First-principles data

1. cubic AlP(100)/cubic SrO(100) interface: r2SCAN+rVV10 ideal work of separation (W_sep) 1.38 J m-2, shortest film–substrate distance 1.79 Å, interface dipole potential step ΔV 3.63 eV
2. cubic ZrRu(100)/cubic CaS(100) interface: r2SCAN+rVV10 (remark: this method failed a lab check: work of separation) ideal work of separation (W_sep) 1.64 J m-2
3. orthorhombic GeSe(100)/orthorhombic MgB4(001) interface, lattice match 2: r2SCAN+rVV10 ideal work of separation (W_sep) 1.39 J m-2, shortest film–substrate distance 2.12 Å, interface dipole potential step ΔV 0.405 eV
4. P63/mmc Tm(10-10) on P42/mnm MoO2(100), fit 3: r2SCAN+rVV10 ideal work of separation (W_sep) 3.90 J m-2, shortest film–substrate distance 2.10 Å, contact potential difference (CPD) -2.70 eV